Calculated properties

reaction Ru(acac)2(CO)2* → Ru(acac)2(CO)* + CO* on Ru(0001) precovered with 5.0 H per nm², 1.59 nm² cell, acac: acetylacetonate by RPBE//rev-vdW-DF2 (remark: the search may have missed a lower arrangement of the layer) => ETS(covered) − ETS(clean), both relative to the gas phase 0.22 eV
cleavage of HI* to H* + I* on Mo(110) with a preadsorbed O adlayer of areal density 10.7 nm⁻², 1.12 nm² cell by RPBE//rev-vdW-DF2 (remark: the layer has a lower arrangement that the search missed; the saddle is mainly another motion than the bond's breaking; the clean surface's value is doubtful) => ETS(covered) − ETS(clean), both relative to the gas phase 0.48 eV
reaction Rh(acac)3* → Rh(CH3C(O)CHC(CH2)O)(acac)2* + H* on Rh(111) precovered with 15.9 Si per nm², 1.57 nm² cell, acac: acetylacetonate by RPBE//rev-vdW-DF2 (remark: it binds differently on the clean surface; the clean surface's cell may differ in width) => ETS(covered) − ETS(clean), both relative to the gas phase 0.67 eV
reaction H2* → 2 H* on Al-terminated θ-CuAl2(001) precovered with 2.7 (Cp) per nm², 1.83 nm² cell by rev-vdW-DF2 (remark: this method missed its lab check on clean surfaces' barriers; the clean surface's cell may differ in width) => ETS(covered) − ETS(clean), both relative to the gas phase 0.40 eV
SiH3Cl* → SiH2Cl* + H* on O-precovered, Si-terminated tetragonal MoSi2(112) (12.1 O/nm²), 1.24 nm² cell by optB88-vdW//rev-vdW-DF2 (remark: the same calculation in rev-vdW-DF2 missed its lab check on clean surfaces' barriers; the layer has a lower arrangement that the search missed; the surface itself rearranges; may include a further rebuilding of the surface; it binds differently on the clean surface) => ETS(covered) − ETS(clean), both relative to the gas phase 0.73 eV
the reaction Ir(MeCp)(chd)* → Ir(cyclo[C(CH2)CHCHCHCH])(chd)* + H* on Ir(111) precovered with 1.2 (MeCp) per nm², 1.61 nm² cell, chd: 1,3-cyclohexadiene by optB88-vdW//rev-vdW-DF2 (remark: the same calculation in rev-vdW-DF2 missed its lab check on clean surfaces' barriers; it binds differently on the clean surface) => ETS(covered) − ETS(clean), both relative to the gas phase 0.35 eV